Computed values

According to PET-OMAD-S+D3(BJ) (machine-learned potential), AgH$_4$MoNO$_4$ (I$\bar{4}$) has a min. optical phonon freq. at Γ (imag. as negative) of -175.6 1/cm.

At the DFT (PBEsol) level, CaInAlGe$_2$ (P3m1) shows a min. optical phonon freq. at Γ (imag. as negative) of 69.69 1/cm.

According to DFT (r2SCAN), NaAg$_3$HfS$_4$ (P$\bar{4}$3m) (shear strain of +1.12% between the [001] and [110] directions) has a min. optical phonon freq. at Γ (imag. as negative) of 35.14 1/cm, a relative permittivity ε$_r$ (electronic contribution, averaged over directions) of 4.636 and an isotropically averaged refractive index n(λ → ∞) of 2.153.

At the DFT (PBEsol) level, K$_2$Ga$_2$GeO$_6$ (C2/m) (P = 9 GPa) shows a min. optical phonon freq. at Γ (imag. as negative) of 122.5 1/cm.

At the hybrid DFT (HSE06) level, K2SeCl4 (I4/mmm) (on the lattice of K2TeCl4) shows a min. optical phonon freq. at Γ (imag. as negative) of 51.10 1/cm.

According to DFT (PBEsol), Pb$_3$GeS$_4$ (Amm2) has a min. optical phonon freq. at Γ (imag. as negative) of -93.52 1/cm.

According to DFT (PBEsol), TaNbBi2 (Pmm2) (+2% biaxial strain in the (010) plane) (remark: doubtful: it relaxed to a cell whose proportions differ from the given one's by over 8%) has a min. optical phonon freq. at Γ (imag. as negative) of 36.92 1/cm.

In the lab, TiO2 (phase not stated) shows a thermal conductivity of 8.4 W/(m K) (ceramic, 300 K, 2% porosity). According to DFT (r2SCAN), TiO$_2$(B) (C2/m) has a min. optical phonon freq. at Γ (imag. as negative) of 126.3 1/cm, an isotropic average of the lattice thermal conductivity tensor at 300 K of 8.383 W/m-K and a lattice thermal conductivity (κ$_{xx}$ + κ$_{yy}$ + κ$_{zz}$)/3 at 300 K with one isotope per element of 8.404 W/m-K.

According to PET-OMat-S (machine-learned potential), CuAgHgSnSe2Te2 (C2) (+0.8% biaxial strain in the (010) plane) has a min. optical phonon freq. at Γ (imag. as negative) of 26.26 1/cm.

At the DFT (LDA) level, Ba$_2$ZrNbO$_6$ (Fm$\bar{3}$m) shows a min. optical phonon freq. at Γ (imag. as negative) of 86.37 1/cm.

According to r²SCAN+D3(BJ), NaCdI3 (C2/m) (on the lattice of AgCdI3) has a min. optical phonon freq. at Γ (imag. as negative) of -30.51 1/cm.

At the DFT (PBEsol) level, Ba$_3$TiSn$_2$O$_9$ (P$\bar{3}$m1) shows a min. optical phonon freq. at Γ (imag. as negative) of 93.67 1/cm, a relative permittivity ε$_r$ (electronic contribution, averaged over directions) of 5.160, an isotropic average of the lattice thermal conductivity tensor at 300 K of 5.534 W/m-K, a phonon thermal conductivity perpendicular to the c-axis at 300 K of 5.600 W/m-K, a lattice thermal conductivity κ$_L$ along c at 300 K of 5.402 W/m-K and a lattice thermal conductivity (κ$_{xx}$ + κ$_{yy}$ + κ$_{zz}$)/3 at 300 K with one isotope per element of 5.564 W/m-K.

According to MACE-MPA-0+D3(BJ) (machine-learned potential), Ga$_4$S$_4$TeSe (Imm2) has a min. optical phonon freq. at Γ (imag. as negative) of 47.78 1/cm.

At the HSE06+D3(BJ) level, BrF$_5$ (Cmc2$_1$) shows a min. optical phonon freq. at Γ (imag. as negative) of -26.19 1/cm.

According to hybrid DFT (HSE06), BaSc$_2$O$_2$ (I4/mmm) has a min. optical phonon freq. at Γ (imag. as negative) of 47.13 1/cm.

At the DFT (PBEsol) level, Mg$_2$Cd$_3$S$_4$Se (R3m) (biaxial ε$_∥$ = -0.75%, (10$\bar{1}$0) plane) shows a min. optical phonon freq. at Γ (imag. as negative) of 25.97 1/cm.

At the DFT (PBEsol) level, Ga3AlN4 (Cm) shows a min. optical phonon freq. at Γ (imag. as negative) of 108.8 1/cm.

According to WC, InRhPdZn (F$\bar{4}$3m) has a min. optical phonon freq. at Γ (imag. as negative) of 140.3 1/cm.

At the DFT (PBEsol) level, Mg$_2$In$_3$AlO$_8$ (R$\bar{3}$m) shows a min. optical phonon freq. at Γ (imag. as negative) of 84.68 1/cm, a relative permittivity ε$_r$ (electronic contribution, averaged over directions) of 3.856, an isotropic average of the lattice thermal conductivity tensor at 300 K of 16.03 W/m-K, a phonon thermal conductivity perpendicular to the c-axis at 300 K of 16.07 W/m-K, a lattice thermal conductivity κ$_L$ along c at 300 K of 15.96 W/m-K and a lattice thermal conductivity (κ$_{xx}$ + κ$_{yy}$ + κ$_{zz}$)/3 at 300 K with one isotope per element of 16.09 W/m-K.

According to DFT (LDA), V$_2$MoRu (P4/mmm) has a min. optical phonon freq. at Γ (imag. as negative) of 145.3 1/cm.

According to DFT (PBEsol), La$_3$SnO (Pm$\bar{3}$m) (biaxial ε$_∥$ = +0.8%, (001) plane) has a min. optical phonon freq. at Γ (imag. as negative) of 93.68 1/cm.

At the PET-OMat-S (machine-learned potential) level, Ag$_2$AsS$_3$ (Imm2) (biaxial ε$_∥$ = -4.5%, (100) plane) shows a min. optical phonon freq. at Γ (imag. as negative) of 41.27 1/cm.

At the DFT (PBEsol) level, CsRbThSrS$_4$ (P2/m) shows a min. optical phonon freq. at Γ (imag. as negative) of 49.17 1/cm, a relative permittivity ε$_r$ (electronic contribution, averaged over directions) of 4.593 and an isotropically averaged refractive index n(λ → ∞) of 2.143.

According to hybrid DFT (HSE06), Ta$_2$CSn (R$\bar{3}$m) has a min. optical phonon freq. at Γ (imag. as negative) of 68.45 1/cm.